DFT results

Calculations on ZnHg2STe2(11-20) surface in #156 (thickness t = 6.5 Å) with DFT-r2SCAN yield a surface energy of 0.21 J/m².